Within PBEsol, a (11-20) slab of ZrAuCu (P-6m2) (11.2 Å film) is found to have a surface energy of 2.08 J m-2.

Within MACE-MPA-0 (machine-learned potential), the Mn_Si defect in alpha-diplatinum silicide (1 in 8) (remark: doubtful: the cell's symmetry or starting geometry may have kept it from a lower structure) is found to have a substitutional energy of 1.72 eV.

Within HSE06, the Sn_Pb defect in BaCaPb (Pnma) (1 in 8) is found to have a calculated maximum bandgap in the neighbourhood of the Fermi energy of 0.738 eV and a calculated energy gap between occupied and unoccupied states of 0.738 eV.

The (100) surface of Cr4Ga (I4/m) (9.5 Å film) was studied in r²SCAN (remark: doubtful), where its E_vac − E_F equals 4.01 eV.

A (10-10) slab of Zr3PtNi2Zn3 (P-62m) (18.0 Å film) was studied in MS-PBEl, where its E_vac − E_F equals 3.63 eV.

The Nb_Ti defect in TiCo2Al (P4/mmm) (1 in 8) was studied in optPBE-vdW, where its substitutional energy equals 1.03 eV.

Within HSE06, a (1 1 0) slab of YScAgCu (P4mm) (9.5 Å film) is found to have a calculated E_gap of 0.00 eV.

HfSnPtS6 (P312) was studied in r2SCAN+rVV10+SOC, where its average volume per atom equals 22.2 Å^3/atom.